| Crystal | Space group | Case | Functional | Remark | Result |
|---|---|---|---|---|---|
| Ga3AgPtPd3La2 | Cm, #8 | (001) plane strained biaxially by -1% | DFT-PBEsol | - | DOS within ~0.4 eV of E_F 0.526 states/eV per atom; strain energy 0.612 meV atom⁻¹; mean in-plane normal stress in the tension-positive convention -0.768 GPa |
| La2CrAlO6 | P4/mmm | - | DFT (LDA) | not the ground state | largest local magnetic moment (spin contribution) 2.796 Bohr magnetons |
| ZrTiTa12W2 | Fm-3 | - | CHGNet 0.3.0 (machine-learned potential) | - | average volume per atom 18.5 Å³/atom |
| Pt2Mo3 | P63/mmc, #194 | - | SevenNet-0 (machine-learned potential) | - | ΔH_f 0.25 eV/atom |